Simulation summary

With PET-MAD-S 1.6 (machine-learned potential), we obtain for Ti2NbMoC4 (P2/m, no. 10) (remark: without LO-TO splitting) a top zone-centre optical mode of 681 1/cm. Calculations on BiOF (R-3m, no. 166) with DFT-LDA yield a formation energy of -1.9 eV per atom. Calculations on GeC7 (P-6m2) with PBE+D3 yield a DOS near E_F (about ±0.2 eV) of 0.052 states/eV per atom. With MACE-MPA-0 (machine-learned potential), we obtain for Cs2LiLuCl6 (R-3m, no. 166) a formation energy of -2.3 eV per atom. Calculations on LaY (R-3m) (at 4 GPa) with GGA-PBEsol yield a DOS near E_F (about ±0.2 eV) of 1.056 states/eV per atom and a H − H(P-6m2) of -56.14 meV/atom. With GFN1-xTB (tight binding), we obtain for ordered Si0.5Ge0.125Sn0.375 (P2, no. 3) a G_H of 22.39 GPa, an aggregate Young's modulus Y (VRH) of 60.62 GPa, a Hill-averaged Poisson ratio of 0.354, a hardness (Vickers, empirical estimate) of 3.381 GPa, a polycrystalline longitudinal sound velocity of 4.673 km/s and a polycrystalline transverse sound velocity of 2.223 km/s. Calculations on ZrMoN2 (P-3m1, no. 164) with GGA-PBEsol (remark: doubtful: it includes the strain energy of another functional's geometry) yield a formation energy of -1.0 eV per atom. Calculations on NaTi2O3 (P-3m1) (-1.2% uniaxial strain along [11-20]) with DFT-LDA yield a DOS near E_F (about ±0.2 eV) of 0.335 states/eV per atom. Calculations on WMo2N3 (Cmc2_1, no. 36) (under an applied pressure of 7.5 GPa) with optB88-vdW yield a DOS near E_F (about ±0.4 eV) of 0.462 states/eV per atom. With SevenNet-l3i5 (machine-learned potential), we obtain for Ti3NbAl2C2 (P-3m1, no. 164) (P-3m1-ordered, unlike-pair fraction 0%) a formation energy of -0.7 eV per atom. Calculations on CoRu3Si4 (Pm, no. 6) (+0.75% axial strain in the [100] direction) with GGA-PBE yield a V/N of 13 Å³/atom. With GFN1-xTB (tight binding), we obtain for GeC (P6_3/mmc, no. 194) (NiAs-type before relaxation) a DOS near E_F (about ±0.2 eV) of 0.302 states/eV per atom, a Fermi-surface average of v_F of 4.859 10⁵ m/s and a relative total energy (P63/mmc phase taken as zero) of 957.2 meV/atom.